DFT-HSE06 gives oxygen-site bromine (BrO) in rutile stannic oxide (1-in-16 replacement) a substitution energy of 5.48 eV.
PET-MAD-S 1.6 (machine-learned potential) predicts that Li2AgAsSe3S (Cm) has an atomic volume of 23.3 A^3/atom.
DFT (LDA) gives the (110) surface of Cs4TlCl5 (I4) (22.7 Å film) an ionization potential (IP) of 5.26 eV.
r2SCAN+D4 gives N substituting for S in a sheet of Ga2SeS (1 in 8) a total spin moment per cell of 1 μ_B and a maximum local spin moment of 0.434 μ_B.
rev-vdW-DF2 gives S substituting for Se (site 1 of 2) in Pd3Se4 (R-3m) (1 in 16) (remark: doubtful: it includes the strain energy of another functional's geometry) a substitution energy of -0.11 eV.
rev-vdW-DF2 gives selenium-site antimony (SbSe) (site 4 of 7) in HfSn3SSe7 (P3m1) (1-in-21 replacement) (remark: doubtful: the moment doesn't fit the electron count, so bands are partly filled on this k-mesh) a total spin moment per cell of 0.738 μ_B and a maximum local spin moment of 0.110 μ_B.
DFT-PBEsol predicts that Ta4C2SbAs(11-20) surface (P-6m2) (film thickness 5.0 Å) has an electron work function of 4.31 eV.
HSE06+D3(BJ) gives an atomically thin sheet of PtSSe (P-3m1) (4-layer slab) (remark: doubtful: this k-mesh is coarse for a metal) an ionization potential (IP) of 4.62 eV.
DFT-PBEsol predicts that Zr3Se2 (Fmmm) has an electronic density of states near the Fermi level (within about 0.4 eV) of 0.580 states/eV per atom.
DFT-HSE06 predicts that selenium-site arsenic (AsSe) (site 2 of 3) in Mg2CdSe3 (Cc) (1-in-18 replacement) has a theoretical largest gap near EF of 1.313 eV, a theoretical energy gap between occupied and unoccupied states of 1.047 eV, a total spin moment per cell of 1 μ_B and a maximum local spin moment of 0.332 μ_B.
PET-OMat-S (machine-learned potential) predicts that Hf8C2N3(1 0 0) surface (C2/m) (film thickness 10.5 Å) has a surface formation energy of 2.66 J/m^2.
DFT-HSE06 predicts that AuAg(0 0 1) surface (Pmma) (film thickness 10.0 Å) (remark: doubtful: it includes the strain energy of another functional's geometry) has a surface formation energy of 0.78 J/m^2.
PET-MAD-S 1.6 (machine-learned potential) predicts that Sc4Rh2Ga (R-3m) has an atomic volume of 19.1 A^3/atom.
DFT-r2SCAN gives the (110) surface of V3CoNi2 (P4/mmm) (5.3 Å film) an average distance from each atom to its closest neighbor of 2.429 Å, a z_max − z_min of the slab's atomic positions of 3.611 Å and a minimum interatomic distance of 2.398 Å.
DFT-HSE06 gives chalcopyrite zinc silicon arsenide a unit cell dimension a of 7.955 Å, a unit-cell parameter b of 7.955 Å, a lattice parameter c of 10.92 Å, a crystal density of 4.676 g cm⁻³, an average distance from each atom to its closest neighbor of 2.388 Å and a mean interatomic distance between zinc and its 4 nearest neighbouring atoms of 2.465 Å. Experiment gives ZnSiAs2 (I-42d) a = 5.611 Å (chalcopyrite, 298 K) and a density of 4.7 g/cm³ (chalcopyrite).
DFT-r2SCAN gives NbWCN (Cm) an electronic density of states near the Fermi level (within about 0.4 eV) of 0.167 states/eV per atom.